LAK on r2SCAN geometries run on amorphous In-Zn-O with In:Zn = 1:3, Zn atom (with a share of the trapped electrons; neighbours O at 2.01, 2.05 and 2.05 Å; nearest metal Zn at 2.45 Å; 4.82 Å from the defect) at interstitial H (charge -1; as a hydroxyl; nearest metals Zn at 2.3 Å, Zn at 2.5 Å, Zn at 2.6 Å, In at 2.7 Å and Zn at 3.0 Å) (remark: such values missed their lab check; a learned potential made the glass; it may ionize in a larger cell; metals trap two of the electrons, and in HSE06 such forms are almost never as stable as charge +1) finished: quadrupole coupling C_Q of ⁶⁷Zn = -11.4 MHz, field-gradient asymmetry η = 0.34
PBEsol ΔSCF on r2SCAN geometries run on monoclinic HfO2(010) between TiN(001) electrodes with 3.7 more O per nm², Hf atom (bonded to 6 O at 2.04 to 2.16 Å; 3.4 Å into the monoclinic HfO2(010) from the electrode's outer plane) in a stack (remark: atoms' shifts narrowly missed their lab check; one small model of the interface; a final state screened by an electron from the metal, up to 1 eV under the poorly screened one; the shift's zero is unsure by a few tenths of an eV; the frozen core made Hf's shifts 21% too large in test molecules) finished: core-level Hf 4f binding-energy shift (relative to the mean line 3 to 5.5 Å from the metal in the monoclinic HfO2(010)) = 0.05 eV, initial-state part of the Hf 4f shift (relative to the mean line 3 to 5.5 Å from the metal in the monoclinic HfO2(010)) = 0.14 eV, final-state (screening) part of the Hf 4f shift (relative to the mean line 3 to 5.5 Å from the metal in the monoclinic HfO2(010)) = -0.09 eV
ωB97M-V//ωB97X-D3(BJ) run on gaseous CCl, name: chloromethylidyne radical finished: adiabatic ionization energy = 8.79 eV, adiabatic electron affinity = 1.16 eV
DFT (r2SCAN) run on monoclinic ZrO2 (P21/c), C on O's site, on the 4e site with 3 Zr + 1 O neighbours at a mean 2.21 Å (remark: this charge state isn't settled) finished: distance from the C atom to its nearest neighbour, O (charge +6) = 1.27 Å, displacement of the C atom from the lattice site (charge +6) = 2.28 Å, distance from the C atom to its nearest neighbour, O (charge +1) = 1.42 Å, displacement of the C atom from the lattice site (charge +1) = 1.01 Å